Calculated properties

PbCdI4 in R-3m, neutral I vacancy (next to 3 Cd), 24-atom cell by DFT (r2SCAN) (remark: doubtful: the moment doesn't fit the electron count, so bands are partly filled on this k-mesh) => total spin magnetic moment of the cell 0.778 μ_B, largest local spin magnetic moment μ<sub>spin</sub> 0.068 μ_B
zinc-blende hafnium monocarbide in F-43m, #216 by DFT (LDA) (remark: doubtful: it includes the strain energy of another functional's geometry) => E<sub>form</sub> -0.31 eV/atom [observed: HfC (Fm-3m): formation enthalpy = -52.3 kcal/mol (298 K)]
α-cristobalite SiO2 in P41212, neutral Cu interstitial, 24-atom cell by PBEsol+D3(BJ) => total spin magnetic moment of the cell 0.969 μ_B, largest local spin magnetic moment μ<sub>spin</sub> 0.235 μ_B
monoclinic Ga<sub>2</sub>AlSb<sub>3</sub> in Cm, #8, neutral Ga on the Al site (GaAl), calculated in a cell of 30 atoms by HSE06@PBE => theoretical largest gap near E<sub>F</sub> 1.099 eV, theoretical E<sub>LUMO</sub> − E<sub>HOMO</sub> 1.099 eV
monoclinic TlBS<sub>3</sub> in P2<sub>1</sub>/c, #14, (010) surface, 17.6-Å-thick slab by DFT (r2SCAN) => VBM depth below vacuum 4.92 eV
monoclinic HfO2 in P21/c, (001) surface, 10.5 Å film by MACE-MPA-0 (machine-learned potential) => surface energy γ 1.19 J/m^2
rock-salt tantalum monocarbide in Fm-3m, #225, (001) surface, 6.7-Å-thick slab by DFT (PBE) => electronic DOS in a window of about ±0.2 eV centered on the Fermi energy 0.330 states/eV per atom
hexagonal tantalum digermanide in P6<sub>2</sub>22, #180, (0001) surface, 6.8-Å-thick slab by vdW-DF-cx => work function φ 4.49 eV